Simulation summary

YAlGeO5 (Pbam) was studied in PBEsol, where its computed energy band gap equals 4.01 eV. TiMo3As8 (Pm) was studied in PET-MAD-S 1.6 (machine-learned potential), where its bulk modulus B equals 119 GPa.